Computed values

Pb₃CdTe₄ (space group Cmmm) | GFN1-xTB (tight binding) (remark: without LO-TO splitting) | ω_max(Γ): 156 cm-1